- PtHf4S10 (space group C2/m, no. 12), two-dimensional structure, 1L nanosheet: r²SCAN+rVV10 calculated bandgap energy 1.51 eV
- Ti4CdCu (space group Pmmn): HSE (remark: doubtful: it includes the strain energy of another functional's geometry) heat of formation -0.05 eV atom⁻¹
- Pd4W (10-11) surface (space group R-3m, no. 166), d_slab = 7.1 Å: WC calculated bandgap energy 0.00 eV
- BeB2C2 (space group Pmmn), neutral C vacancy (site 2 of 3), 40-atom cell, from the pure elements: r²SCAN+rVV10 E_form 4.92 eV
- Cd4SSe3 (space group Pm), neutral Se-on-Cd antisite (site 5 of 8), 32-atom cell, from the pure elements: HSE (remark: doubtful: it includes the strain energy of another functional's geometry) E_form 3.51 eV
- PtTi3Se6 (space group R-3, no. 148), neutral Se vacancy defect, vs. pure elements, 30 atoms/cell: PET-OMat-S (machine-learned potential) E_form 2.03 eV
- cubic BaSnO3 (space group Pm-3m): r²SCAN absorption edge at α = 10 μm⁻¹ 5.484 eV, R at 589 nm 14.08 %, n at 589 nm 2.196, optical constant k at λ = 589 nm 0.089, n at 193 nm 2.623, optical constant k at λ = 193 nm 0.508 [experimental value: refractive index 2.09 (cubic perovskite, single crystal, at 600 nm)]
- PtNi2Cu3 (space group R-3m), (0001) surface, 6.3 Å film: PBEsol+DMFT largest long-lived d-shell local moment in the paramagnetic state 0.702 Bohr magnetons, max. instantaneous d moment 1.020 Bohr magnetons, quasiparticle mass renormalisation 2.399
- SnInZr2 (space group P4/mmm, no. 123), substitutional Cd on the In site, 1-in-8 replacement: GGA-PBEsol substitution energy 0.20 eV
- CdSe (space group P42/mnm): HISS calculated direct gap Eg,dir 2.046 eV [experimental value: CdSe (α, P63mc): band gap 1.74 eV (298 K)]
- Al4B2N2As3P (space group P1): HSE calculated bandgap energy 0.84 eV
- Zn2CaSi2 (space group I4/mmm, no. 139): r²SCAN+D3(BJ)-ATM DOS within ~0.2 eV of EF 0.170 states/eV per atom
- BiCdBaF (100) surface (space group P4/nmm, no. 129), d_slab = 4.6 Å: GAM electron affinity χ 3.05 eV
- In12YCa3 (space group P4/mmm, no. 123), neutral In vacancy defect (site 2 of 5), 32-site supercell: r²SCAN average outward relaxation of the first-neighbor shell around the defect -0.081 Å, maximum atomic displacement in the host lattice 0.318 Å
- CaCuO2 (space group P4/mmm), Hf substituting for Ca, 1 in 8: HSE (remark: doubtful) substitution energy -2.31 eV
- Re2Mo2S5Te3 (space group Pm, no. 6): DFT-LDA DOS within ~0.4 eV of EF 0.422 states/eV per atom
- Rh6Mg5Si (010) surface (space group Cmmm, no. 65), d_slab = 19.3 Å: SOGGA (remark: doubtful: it includes the strain energy of another functional's geometry) specific surface energy 1.73 J m⁻²
- Al2Cu3Au (space group I4_1/amd, no. 141): GGA-PBEsol heat of formation -0.25 eV atom⁻¹
- In7AsSb6 (space group Cm, no. 8), substitutional Sn on the In site (site 7 of 7), 1-in-21 replacement: GGA-PBEsol substitution energy 0.55 eV
- Al3NiSc3Si2 (10-10) surface (space group P-62m, no. 189), d_slab = 22.7 Å: HISS (remark: doubtful: it includes the strain energy of another functional's geometry) specific surface energy 1.42 J m⁻²
- Ga2Zn2CaBa (space group P-3m1, no. 164): HSE DOS within ~0.4 eV of EF 0.396 states/eV per atom
- Rh2LaB2N (space group I4/mmm, no. 139), substitutional Cl on the N site, 1-in-5 replacement: GGA-PBEsol substitution energy 1.85 eV
- Pb3SSe2 (010) surface (space group C2/c, no. 15), d_slab = 19.2 Å: GGA-PBEsol electron affinity χ 4.29 eV
- Hg2MgSeTe2 (010) surface (space group Cm, no. 8), d_slab = 6.8 Å: HISS+SOC (remark: doubtful: it includes the strain energy of another functional's geometry) specific surface energy 0.25 J m⁻²